Computed values

Formula	Space group	System	Theory	Remark	Result	expt.
GeSb2Se2Te2	R-3m	+2% biaxial strain in the (10-10) plane, other dimensions held	r²SCAN	-	density of states within about 0.2 eV of the Fermi level 0.092 states/eV per atom; energy relative to the unstrained cell 7.580 meV/atom; mean in-plane stress, positive in tension 2.064 GPa	-
double perovskite NbLuBa2O6	-	-	r²SCAN	-	computed smallest direct gap 3.474 eV	-
rhombohedral ordered InP0.5As0.5	R-3m, rhombohedral	-	PET-OMat-S (machine-learned potential)	-	lowest optical phonon at the zone centre (negative if imaginary) 34.59 cm⁻¹; mean lattice thermal conductivity at 300 K 13.48 W/(m K); lattice thermal conductivity across the c axis at 300 K 13.93 W/(m K); lattice thermal conductivity along the c axis at 300 K 12.60 W/(m K); mean lattice thermal conductivity at 300 K with a single isotope of each element 13.51 W/(m K)	-
triclinic silver lead bromide (AgPbBr3)	P1, triclinic	-	PBEsol	-	volume 36 Å³ per atom	-
monoclinic lanthanum yttrium thallium sulfide (LaYTl2S4)	P2/m, monoclinic	+2.4% biaxial strain parallel to (001), zero out-of-plane strain	PBEsol	-	energy relative to the unstrained cell 10.38 meV/atom; mean in-plane stress, positive in tension 2.499 GPa	-
tetragonal calcium magnesium hydride (CaMg2H6)	P4/mmm, tetragonal	(110) biaxial strain, ε = +1.6%	PBEsol	-	static dielectric constant 14	-
monoclinic lead chloride (PbCl2)	P21/m, monoclinic	(100) biaxial strain, ε = +0.5%	WC	-	computed band gap 3.3 eV	unstrained PbCl2 (orthorhombic, Pnma): band gap = 4.88 eV (298 K)
Nb2BAs	P63/mmc	-	PET-OMAD-S (machine-learned potential)	-	shear modulus (Hill average) 112.5 GPa; Young's modulus (Hill average) 279.6 GPa; elastic constant C11 283.4 GPa; elastic constant C12 99.81 GPa; elastic constant C13 139.1 GPa; elastic constant C33 316.7 GPa	-
elpasolite LuNaCs2Br6	-	-	WC	doubtful	hole mass (harmonic mean over directions) 1.429 m_e	-
ScAuAg	I4mm	-2% uniaxial strain along [110]	r²SCAN	without LO-TO splitting	highest zone-center phonon 217 cm⁻¹	-
SrBi2S6	P-31m	-	HSE06	-	computed smallest direct gap 0.751 eV	-
orthorhombic hafnium germanide (HfGe2)	Fddd, orthorhombic	-	HSE06	without LO-TO splitting	highest zone-center phonon 242 cm⁻¹	-
tetragonal B7NAs6	I-4m2, tetragonal	lattice parameters set to B7NP6 values	HSE06	-	computed smallest direct gap 0.557 eV	-
rhombohedral vanadium zinc nitride (V2ZnN)	R-3m, rhombohedral	-	r²SCAN	-	phonon-limited resistivity at 300 K 21 μΩ cm	-
rhombohedral Zn3CaSeTe3	R3m, rhombohedral	-	evGW0@r2SCAN	-	computed smallest direct gap 2.670 eV	-
rhombohedral ordered In0.2Sc0.2Al0.6N	R3m, rhombohedral	-	PBEsol	-	bulk modulus 170 GPa	-
tetragonal NbFr2SeCl5	I4mm, tetragonal	-	PBEsol	-	volume 32 Å³ per atom	-
orthorhombic Pb2HfGeO8	Cmm2, orthorhombic	lattice parameters set to HfSn2GeO8 values	GW (G0W0@r2SCAN)	-	computed band gap 2.1 eV	-
orthorhombic ordered Sc0.75Ga0.25N	Pmmm, orthorhombic	-	r²SCAN	-	bulk modulus 214 GPa	-
orthorhombic Ti-Pd-Au compound Ti4PdAu	Cmmm, orthorhombic	-	HSE06	without LO-TO splitting	highest zone-center phonon 327 cm⁻¹	-
trigonal ordered Ba0.5Sr0.5CuGa	P-3m1, trigonal	lattice parameters set to BaSrPd2Ga2 values	HSE06	-	density of states within about 0.2 eV of the Fermi level 0.770 states/eV per atom	-
tetragonal sodium silver bromide (NaAg4Br5)	I4/mmm, tetragonal	lattice parameters set to NaAg4Cl5 values	AM05	-	computed smallest direct gap 2.435 eV	-
orthorhombic TiNaKRbOF5	Imm2, orthorhombic	-	PBEsol	-	shear modulus (Hill average) 25.46 GPa; Young's modulus (Hill average) 63.98 GPa; highest zone-centre vibration of the computed cell 865.2 cm⁻¹; Poisson's ratio (Hill average) 0.256; longitudinal speed of sound in a polycrystal 4.758 km/s; transverse speed of sound in a polycrystal 2.723 km/s	-
Rh3CuNi4	P4/mmm	-	PBEsol	-	formation energy 0.1 eV per atom	-